compound; symmetry; theory; volume [Å³ per atom]
trigonal In₁₃P₁₁S₃; P3; r²SCAN+rVV10; 25.8
tetragonal Ta₃N₄; I4/mmm; DFT (r2SCAN); 11.2
half-Heusler ScPtSb; -; DFT (r2SCAN); 21.4
hexagonal Cu₃MnRh₄O₉; P6̄m2; r²SCAN+U; 11.5